According to GGA-PBEsol, BaPbTi₂O₆ in I4mm (remark: doubtful: the cell and its end members may not have kept one structure) has an energy of mixing from BaTiO3 and PbTiO3 in the P4mm structure of 1.825 meV/atom.